Calculated properties

The (110) facet of CsKO (space group F-43m) (11.7 Å film) was studied in r²SCAN (remark: doubtful: it includes the strain energy of another functional's geometry), where its surface energy γ equals 0.1 J m-2.

A Si-for-Ga substitution (next to 6 Gd and 3 Mg) in GaGdMg (space group P-62m) (16.7% Si) was studied in optB86b-vdW+U, where its M_tot per cell equals 42.99 Bohr magnetons and its highest spin moment of any atom equals 6.930 Bohr magnetons.